rhombohedral Al$_2$Ga$_3$P$_2$N$_3$ (space group No. 160) by GGA-PBEsol → Debye temperature (elastic) 514.9 K
orthorhombic MnVTa (space group No. 74) by HSE → Debye temperature (elastic) 429.0 K
MgScZn4 (space group Pmmm) by r²SCAN → Debye temperature (elastic) 377.2 K
hexagonal Ba$_3$Na$_3$AsSb$_2$ (space group No. 189) by rVV10 → Debye temperature (elastic) 211.2 K
orthorhombic GaCuSTe (space group No. 24) by GGA-PBEsol → Debye temperature (elastic) 274.9 K
monoclinic Ta$_2$AlTiC$_4$ (space group No. 10) by GGA-PBEsol → Debye temperature (elastic) 675.8 K
La2AgCu (space group P4/mmm) by HSE → Debye temperature (elastic) 195.1 K
monoclinic HgAg$_2$SiOTe$_3$ (space group No. 8) by GGA-PBEsol → Debye temperature (elastic) 138.4 K
orthorhombic Nb$_2$Ti$_2$CN$_3$ (space group No. 44) by GGA-PBEsol → Debye temperature (elastic) 801.5 K
trigonal AlGeO$_3$ (space group No. 162) by GGA-PBEsol → Debye temperature (elastic) 601.4 K
orthorhombic Ga$_2$SrSe$_2$Te$_2$ (space group No. 66) by GGA-PBEsol → Debye temperature (elastic) 197.6 K
trigonal Al$_3$Sc$_2$YN$_6$ (space group No. 156) by r²SCAN → Debye temperature (elastic) 858.9 K
triclinic VZnAgSO$_3$ (space group No. 1) by GGA-PBEsol → Debye temperature (elastic) 201.8 K
orthorhombic ordered TiGe$_{0.5}$Si$_{0.5}$ (space group No. 38) by PET-OMat-S (machine-learned potential) → Debye temperature (elastic) 359.5 K
orthorhombic Al$_2$InN$_3$ (space group No. 36) by PET-OMAD-S (machine-learned potential) → Debye temperature (elastic) 625.4 K
HfZrLi2 (space group P4mm) by HSE → Debye temperature (elastic) 246.9 K
Y4Hf3ZrPb4 (space group C2/m) by GGA-PBEsol → Debye temperature (elastic) 211.1 K
monoclinic SnSi$_5$ (space group No. 10) by GGA-PBEsol → Debye temperature (elastic) 451.3 K
orthorhombic Zn$_2$Ca$_2$Ba (space group No. 65) by HSE → Debye temperature (elastic) 194.7 K
monoclinic Zr$_2$TiWS$_8$ (space group No. 12) by PET-MAD-S 1.6 (machine-learned potential) → Debye temperature (elastic) 314.7 K
TaS2F (space group Imma) by GGA-PBEsol → Debye temperature (elastic) 361.5 K
orthorhombic B$_6$NP$_5$ (space group No. 25) by PET-OMat-S (machine-learned potential) → Debye temperature (elastic) 898.1 K
orthorhombic RhIrCa (space group No. 74) by HSE → Debye temperature (elastic) 331.9 K
orthorhombic ordered In$_{0.8}$Ga$_{0.2}$P$_{0.8}$As$_{0.2}$ (space group No. 44) by PET-MAD-S 1.6 (machine-learned potential) → Debye temperature (elastic) 294.9 K
tetragonal AgPt$_2$Ta (space group No. 139) by HSE → Debye temperature (elastic) 301.4 K
tetragonal PbMgP$_2$ (space group No. 122) by GGA-PBEsol → Debye temperature (elastic) 244.0 K
TaHfWMo (space group F-43m) by GGA-PBEsol → Debye temperature (elastic) 265.1 K
orthorhombic PdCoTi$_4$ (space group No. 65) by HSE → Debye temperature (elastic) 439.0 K
FeTaO4 (space group F222) by PET-OMat-S (machine-learned potential) → Debye temperature (elastic) 395.0 K
tetragonal GaBP$_2$ (space group No. 115) by GGA-PBEsol → Debye temperature (elastic) 618.6 K
orthorhombic PtNi$_8$La$_2$Si (space group No. 71) by GGA-PBEsol → Debye temperature (elastic) 358.6 K
ZnCs2Cl4 (space group I4/mmm, no. 139) by GGA-PBEsol → Debye temperature (elastic) 158.0 K